Simulation summary

Q: What does r²SCAN+rVV10 give for cubic vacancy-ordered double perovskite Rb2SnI6?
A: The enthalpy of formation is -1.00 eV atom⁻¹.